DFT results

the gas-phase abstraction Ir(acac)(CO)2 + NH2 → Ir(CH3C(O)CHC(CH2)O)(CO)2 + NH3, acac: acetylacetonate by ωB97X-D3(BJ) => net atomic charge of Ir in the first product by Hirshfeld partitioning 0.09 e, distance between the newly bonded N and H atoms in the second product 1.01 angstrom, MBO of the newly formed N–H bond in product 2 1.00, partial atomic charge of nitrogen in the second product (Hirshfeld method) -0.33 e
gas-phase abstraction Ir(MeCp)(chd) + OH → Ir(cyclo[CH2CHCHCHCHCH])(MeCp) + H2O, chd: 1,3-cyclohexadiene by ωB97X-D3(BJ) => net atomic charge of Ir in the first product by Hirshfeld partitioning 0.15 e, distance between the newly bonded O and H atoms in the second product 0.96 angstrom, MBO of the newly formed O–H bond in product 2 1.00, partial atomic charge of oxygen in the second product (Hirshfeld method) -0.33 e